{"compound": "a 2-atom Co cluster on α-cristobalite SiO2(101) with 4.9 single silanols per nm²", "system": "lowest form found, unreacted with the surface", "method": "PBEsol", "remark": "the same calculation in r2SCAN+rVV10 missed its lab check", "binding energy per atom relative to isolated adatoms (positive = bound) [eV]": 1.45, "adatom detachment energy (one atom, final state an isolated adatom) [eV]": 2.90, "per-atom energy with the bulk metal as zero [eV]": 3.56, "E_b/n relative to isolated gas-phase atoms (positive = bound) [eV]": 2.26}